According to rev-vdW-DF2, solid Ni(tmeda)(acac)2 (molecular crystal, space group Pc, 2 formula units per primitive cell) has a lowest optical phonon frequency at q = 0 of 32 1/cm.
According to rev-vdW-DF2, solid Ir(cod)(C5H5) (molecular crystal, SG P21/c, 4 f.u./primitive cell, hypothetical packing modeled on the Co analog) has a lowest optical phonon frequency at q = 0 of 34 1/cm.
According to rev-vdW-DF2, solid Al2(C8H15N2)2(Et)4 (C8H15N2 has SMILES CCC(C)N=C1CCC[N-]1) (P21/c molecular crystal with 2 formula units in the primitive unit cell) has a lowest optical phonon frequency at q = 0 of 30 1/cm.